## TiGaGe in I41/amd
r2SCAN results
calculated density: 6.65 g/cc
decomposition energy (negative if stable): 80 meV/atom
atomization energy per atom: 4.19 eV atom⁻¹
density of states at the Fermi energy: 0.27 per eV per atom

## Co2BeGe2 in P-4c2
r2SCAN results
calculated density: 7.53 g/cc
decomposition energy (negative if stable): 173 meV/atom
atomization energy per atom: 4.18 eV atom⁻¹
density of states at the Fermi energy: 0.12 per eV per atom

## Co3Rh5 in P4/mmm
r2SCAN results
calculated density: 11.08 g/cc
atomization energy per atom: 5.15 eV atom⁻¹
density of states at the Fermi energy: 0.93 per eV per atom

## LiCd2 in I4/mmm
r2SCAN results
calculated density: 6.78 g/cc
decomposition energy (negative if stable): 13 meV/atom
density of states at the Fermi energy: 0.27 per eV per atom

## nitrogen dioxide in P21/m
r2SCAN+D4 results
calculated density: 1.91 g/cc
expt.: NO2 (solid, Im-3): density 1.979 g/cm³ (78 K)

## chromium(II) fluoride in Pbca
r2SCAN+U results
calculated density: 4.04 g/cc
expt.: CrF2 (P21/c): density 3.79 g/cm³ (298 K)

## LiMnVF6 in P42nm
PBE results
calculated density: 3.47 g/cc
decomposition energy (negative if stable): 1 meV/atom
atomization energy per atom: 4.69 eV atom⁻¹
expt.: LiMnVF6 (trigonal, LiMnGaF6 type, P321): density 3.705 g/cm³ (X-ray density)

## CaCu2Ga in Pnma
r2SCAN results
calculated density: 5.60 g/cc
decomposition energy (negative if stable): 34 meV/atom
atomization energy per atom: 3.45 eV atom⁻¹
density of states at the Fermi energy: 0.29 per eV per atom

## Y2BeO4 in Pnma
r2SCAN results
calculated density: 4.68 g/cc
decomposition energy (negative if stable): 84 meV/atom
atomization energy per atom: 6.88 eV atom⁻¹

## SmZrF7 in P21
PBE0 results
calculated density: 4.22 g/cc
decomposition energy (negative if stable): -2 meV/atom

## CaH2B2O5 in I-42m
r2SCAN results
calculated density: 2.55 g/cc
decomposition energy (negative if stable): 115 meV/atom
atomization energy per atom: 5.59 eV atom⁻¹

## NaGa3P2S2 in P-4m2
r2SCAN results
calculated density: 3.40 g/cc
decomposition energy (negative if stable): 36 meV/atom
atomization energy per atom: 3.58 eV atom⁻¹

## Co4B3P in P21/m
r2SCAN results
calculated density: 7.16 g/cc
atomization energy per atom: 5.39 eV atom⁻¹
density of states at the Fermi energy: 0.242 per eV per atom

## Cu2WO4 in I41/a
r2SCAN+U results
calculated density: 3.72 g/cc
decomposition energy (negative if stable): 185 meV/atom

## Bi2AlS2Br5 in P-1
r2SCAN+D4 results
calculated density: 4.64 g/cc

## Al2B3O6N in R3m
r2SCAN results
calculated density: 3.22 g/cc
decomposition energy (negative if stable): 175 meV/atom
atomization energy per atom: 6.50 eV atom⁻¹